Simulation summary

| Crystal | Case | Method | Remark | Result |
|---|---|---|---|---|
| gas-phase dissociative electron attachment e⁻ + SeMe(tBu) → SeMe⁻ + tBu | - | CCSD(T)//ωB97X-D3(BJ) | not checked against measurements | 0 K thermochemical threshold energy 0.82 eV |
| hydroxylated α-Al2O3(0001) (15.3 bridging OH/nm²) | O atom (in C4H10AlO4; bonded to C and Al; accepting an H bond from O) of the adsorbed product of the step O-AlMe(OiPr)* + O3 → O-Al(OiPr)(OOOMe)* (earlier: AlMe2(OiPr) monomer binds at O-H and loses Me as CH4), at a coverage of 0.73/nm² | r2SCAN ΔSCF on r2SCAN+rVV10 geometries | not checked against measurements; the product may have lower forms | shift in oxygen 1s binding energy from that of oxygen bonded to carbon and aluminum in dimethylaluminium isopropoxide vapour -2.07 eV; initial-state part of the O 1s shift (relative to O bonded to C and Al in gaseous AlMe2(OiPr)) -1.20 eV; final-state (screening) part of the O 1s shift (relative to O bonded to C and Al in gaseous AlMe2(OiPr)) -0.87 eV |